Computed values

According to r2SCAN, the (110) surface of BiAu4Pd5 in #123 (4.7 Å slab) has a theoretical bandgap of 0.00 eV.
At the r2SCAN level, phosphorus incorporated on the zinc sublattice (P_Zn) in wurtzite ZnO in #186 (1 of 24 replaced) shows a lattice constant a of 3.248 Å, a cell parameter along the c axis of 5.210 Å, a mean dopant–neighbour distance over the 4 closest atoms of 2.009 Å and a change in cell volume per atom of 1.095 %.
According to LDA, tin incorporated on the gallium sublattice (Sn_Ga) (site 1 of 2) in GaSc3O6 in #148 (1 of 4 replaced) (remark: doubtful: it includes the strain energy of another functional's geometry) has a substitution energy of 3.65 eV.
At the PBEsol level, a neutral Bi vacancy (site 2 of 2) in TiBi2FeO6 in R3 (30-atom cell) shows an electronic DOS in a window of about ±0.4 eV centered on the Fermi energy of 0.124 states/eV per atom, a spin polarization near the Fermi level of -47.24 %, a total spin moment ms of the cell of 15 Bohr magnetons and a maximum local spin moment of 3.856 Bohr magnetons.
At the PBEsol level, a neutral vacant astatine site (Va_At) in MgH4O2At2 in #12 (36-atom cell, μi = μi(pure element)) shows an energy of formation of 3.21 eV.
According to PBEsol, a neutral vacant titanium site (Va_Ti) in Al2Co3Ti in #65 (calculated in a cell of 36 atoms) has an average outward displacement of the defect's nearest neighbors of 0.005 Å and a largest atomic shift in the host crystal of 0.107 Å.
According to HSEsol, Hf2TeSe5 in Pm has a theoretical bandgap of 0.00 eV.
At the r2SCAN level, the (010) surface of SnPt2SrAs in #11 (8.9 Å slab) shows a workfunction of 4.02 eV.
At the r2SCAN+SOC level, niobium incorporated on the scandium sublattice (Nb_Sc) (site 1 of 3) in ZrSc3 in #12 (1 of 24 replaced) shows an electronic DOS in a window of about ±0.4 eV centered on the Fermi energy of 1.437 states/eV per atom.
At the PBEsol level, Ta3Hf in #123 shows an electronic DOS in a window of about ±0.4 eV centered on the Fermi energy of 1.455 states/eV per atom, a modulus of rigidity (Hill average) of 54.47 GPa, an isotropic Young's modulus in the Voigt–Reuss–Hill (VRH) scheme of 148.2 GPa, an enthalpy of mixing ΔH_mix with respect to pure Im-3m tantalum and Im-3m hafnium of 65.50 meV per atom, a Poisson's ratio νH in the Hill approximation of 0.360 and a longitudinal sound velocity vl (polycrystalline) of 3.913 km/s.
At the vdW-DF3-opt1 level, LaIrH6 in R-3m shows a theoretical largest energy gap near the Fermi level of 2.432 eV and a theoretical energy gap between occupied and unoccupied states of 2.432 eV.
According to HSE06, the (100) surface of TaNbSn in I4mm (5.3 Å film) (remark: doubtful: it includes the strain energy of another functional's geometry) has a specific surface energy of 2.38 J/m2.